DFT results

Within BEEF-vdW, a neutral Mo-on-Hf antisite in HfTiMoSi6 (space group P2) (36-atom cell, from the pure elements) (remark: doubtful: it includes the strain energy of another functional's geometry) is found to have a ΔE_f of -0.12 eV.

Within HSE06 hybrid DFT, orthorhombic Al6GaP4As3 (space group Imm2, No. 44) is found to have a calculated largest eigenvalue gap in the neighborhood of the Fermi level of 1.829 eV and a calculated highest occupied to lowest unoccupied eigenvalue gap of 1.829 eV.

Within PBEsol+DMFT, the (0 0 1) facet of monoclinic Ni7Co2Fe3 (space group C2, No. 5) (thickness t = 6.0 Å) is found to have a largest local d moment surviving at long times in the paramagnet of 2.615 μB and a largest instantaneous d-shell magnetic moment of 2.801 μB.

Within r2SCAN meta-GGA, a neutral O vacancy (V_O) (6-fold site) in tetragonal Ti4BaO6 (space group P4/mmm, No. 123) (cell size N_atoms = 33) is found to have an average nearest-neighbor outward relaxation at the defect site of 0.094 Å and a maximum host-atom displacement of 0.094 Å.

Within PBEsol+DMFT, orthorhombic Fe2WMn3B4 (space group Amm2, No. 38) is found to have a largest local d moment surviving at long times in the paramagnet of 1.477 μB and a largest instantaneous d-shell magnetic moment of 2.340 μB.

Within vdW-DF3-opt1, the (010) surface of Cs2SnZn2Te4 (space group C2/m) (6.7 Å film) is found to have a valence band maximum below the vacuum level of 3.18 eV.

The (11-20) facet of trigonal Zn2LaSrSi2 (space group P-3m1, No. 164) (thickness t = 4.2 Å) was studied in r2SCAN meta-GGA, where its density of electronic states g(E) within roughly 0.2 eV on either side of the Fermi level equals 0.992 states/eV per atom.

Within TM, S substituting for P (next to 4 Nb, 4 P and 1 Ta) in TaNbSi2P2 (space group P4mm) (1 in 16) is found to have a density of electronic states g(E) within roughly 0.4 eV on either side of the Fermi level of 0.241 states/eV per atom.

The (001) surface of CoNi2 (space group Immm) (7.3 Å film) was studied in HISS (remark: doubtful: the cells may be in different spin or electronic states, so their differences needn't come from the stated change), where its net spin moment equals 1.25 μ_B/atom.

Within HSE06 hybrid DFT, Zr substituting for Hf (6-fold site) in Hf5Si4 (space group P41212) (1 in 20) is found to have a substitution energy of -0.18 eV.

Within WC, a neutral P-on-C antisite (P_C) in hexagonal InTa4C2P (space group P-6m2, No. 187) (cell size N_atoms = 32) is found to have a density of electronic states g(E) within roughly 0.4 eV on either side of the Fermi level of 0.380 states/eV per atom.

Within HSE06 hybrid DFT, a neutral O interstitial in Au2Ag (space group I4/mmm) (27-atom cell) (remark: doubtful) is found to have a density of electronic states g(E) within roughly 0.4 eV on either side of the Fermi level of 0.188 states/eV per atom.

Within r2SCAN meta-GGA, orthorhombic U3CeB3C5 (space group Pmm2, No. 25) (remark: doubtful: the cell and its end members may not have kept one structure) is found to have an excess enthalpy over a mechanical mixture of Pmm2 U4B3C5 and Pmm2 Ce4B3C5 of 8.766 meV atom⁻¹.

Within r²SCAN-L, orthorhombic MgAu2Pd3 (space group Cmmm, No. 65) (remark: doubtful: it includes the strain energy of another functional's geometry) is found to have an E_f of -0.35 eV atom⁻¹.

A Pt dopant on a Rh site (Pt_Rh) in monoclinic RhY2Si2 (space group C2/m, No. 12) (1-in-6 replacement) was studied in r2SCAN meta-GGA, where its lattice parameter along the a axis equals 10.47 Å, its b-axis lattice constant equals 4.230 Å, its lattice parameter c equals 10.11 Å, its average distance from the dopant site to its 4 nearest neighbors equals 2.563 Å and its change in average atomic volume equals 0.316 %.

An As dopant on a S site (As_S) (site 1 of 2) in orthorhombic ScUS3 (space group Cmcm, No. 63) (doped with 16.7% arsenic) was studied in DFT (PBEsol), where its density of electronic states g(E) within roughly 0.4 eV on either side of the Fermi level equals 1.263 states/eV per atom, its spin polarization ratio near the Fermi energy equals 82.14 %, its net spin magnetisation per cell equals 4.292 μB and its maximum local spin moment equals 1.905 μB.